{"formula": "SrY2CoO5", "sg": "Immm", "case": "+1.2% biaxial strain in the (001) plane", "xc": "PBEsol", "distance from oxygen to the furthest atom in its first coordination sphere [Å]": 2.392, "perpendicular strain ε⊥ along the (001) normal [%]": -0.747}
{"formula": "Cs2Na2Sb2O5", "sg": "Cm", "case": "(010) in-plane biaxial strain of +2%", "xc": "PBE", "distance from oxygen to the furthest atom in its first coordination sphere [Å]": 2.113, "perpendicular strain ε⊥ along the (010) normal [%]": -0.545}
{"formula": "BaSrHfTiO6", "sg": "Pmmm", "xc": "PBEsol", "distance from oxygen to the furthest atom in its first coordination sphere [Å]": 2.069}
{"formula": "Pb2TiSnO6", "sg": "Pmm2", "case": "-1.2% biaxial strain in the (001) plane", "xc": "PBEsol", "distance from oxygen to the furthest atom in its first coordination sphere [Å]": 2.225, "perpendicular strain ε⊥ along the (001) normal [%]": 2.000}